Simulation summary

When B1 BaO with 1 substitutional Ca on the Ba sublattice per 16-formula-unit supercell (stress-free, space group R3m, pseudocubic axes a ≤ b ≤ c) is calculated with LDA (remark: not checked against measurements; includes local shifts around the defects), the site-averaged Ba polar displacement δ_a is 0.046 angstrom, the average polar shift of Ba in the b direction is 0.046 angstrom and the polar displacement parallel to c averaged over barium sites is 0.046 angstrom.